Calculated properties

At the r2SCAN level, the (001) surface of GeVSe (P4/nmm) shows a work function Φ of 5.17 eV.

According to r2SCAN, ZrSn$_{2}$O$_{6}$ (No. 136) has a density of 6.33 g/cm^3, a formation energy with respect to competing phases of 47 meV/atom and a crystal binding energy relative to isolated atoms of 5.70 eV/atom.

According to r2SCAN+rVV10, Hf2Bi (I4/mmm) has a calculated band gap of 0.00 eV.

According to HSE06, with the vacuum from r2SCAN+rVV10, a (0001) slab of Cl12Hg3U (P-31m, trigonal) has an ionization potential from the HSE06 hybrid functional of 8.40 eV and a HSE06 electron affinity of the most stable surface of 5.63 eV.

At the r2SCAN level, Na$_{3}$Zn$_{2}$SbO$_{6}$ (No. 12) shows a calculated band gap of 2.84 eV.

According to r2SCAN, ThRu$_{2}$Be$_{3}$ (No. 191) has a largest atom-resolved magnetic moment of 0.16 μ_B, a magnetization of 0.06 T and an abs(P(E$_{F}$)) of 8 %.

At the HSE06 level, Ag$_{2}$CrO$_{4}$ (No. 70) shows a calculated minimum direct band gap of 1.56 eV.

At the r2SCAN+rVV10 level, Ba$_{2}$Pt (No. 166) shows an E$_{form}$ of -0.67 eV/atom.

At the HSE06 level, TlPbI$_{3}$ (No. 63) shows a calculated band gap of 2.76 eV. In experiments on TlPbI3 (Cmcm), the band gap is 2.3 eV.

At the r2SCAN+rVV10 level, Ra3BiBO3 (P-421m) shows a magnetic moment of 0.00 Bohr magnetons per atom.

According to r2SCAN+rVV10, Zr$_{8}$P$_{9}$Se$_{7}$ (No. 99) has a magnetic moment of 0.00 Bohr magnetons per atom.

According to VASP (PBEsol), BAs, doped with 10^18.78 cm⁻³ Be, grown at 900 °C with anion share 0 has a log₁₀ of the hole density in cm⁻³ of 18.78 and a solute supersaturation Δμ of -0.458 eV.

At the PBE level, α-FeSi$_{2}$ (1 0 1) shows a ΔE$_{ads}$ of C* (GGA-PBE) of 2.87 eV, a ΔE$_{ads}$ of O* (GGA-PBE) of -0.74 eV and an E$_{ads}$(C) − E$_{ads}$(O) (PBE) of 3.61 eV.

At the r2SCAN level, Rb$_{2}$ZrO$_{3}$ (No. 193) shows a V/N of 16.9 Å3/atom.

According to r2SCAN+rVV10, LaIr (No. 63) has a magnetic moment of 0.00 Bohr magnetons per atom.

At the VASP (PBEsol with hybrid band edges) level, MoSe2, doped with 10^19.8 cm⁻³ Nb, grown at 1100 °C with anion share 0.76 shows a log₁₀ of the hole density in cm⁻³ of 18.83, a decimal logarithm of the solubility in atoms per cubic centimetre of 20.77 and a solute supersaturation Δμ of -0.672 eV.

According to r2SCAN+rVV10, Na$_{3}$Mg$_{2}$SbO$_{6}$ (No. 12) has an E$_{form}$ of -2.30 eV/atom.

According to r2SCAN+rVV10, CsHf$_{3}$Pd$_{5}$ (No. 38) has a magnetic moment of 0.00 Bohr magnetons per atom.

At the r2SCAN level, Ni$_{6}$GeSi$_{2}$ (No. 190) shows a V/N of 11.1 Å3/atom.

According to r2SCAN+rVV10, InAlS$_{3}$ (No. 58) has a density of 3.54 g/cm^3 and a crystal binding energy relative to isolated atoms of 4.14 eV/atom.

According to PBEsol, {Lu12}[Ga8](Al12)O48:Ce has a unit-cell parameter of the host of 11.961 Å.

According to r2SCAN, MgZr$_{4}$C$_{3}$N$_{2}$ (No. 156) has a magnetic moment of 0.00 Bohr magnetons per atom.

According to HSE (25% exact exchange in Si, 33% in Ge), germanium containing 10^20.17 gallium atoms per cm³ and grown at 900 °C has an acceptor ionization energy E$_{A}$ of 0.00983 eV.

At the r2SCAN level, C49 ZrSi$_{2}$ shows an E$_{form}$ of -0.66 eV/atom. In the lab, it shows a formation enthalpy of -159.4 kJ/mol (orthorhombic, 298 K).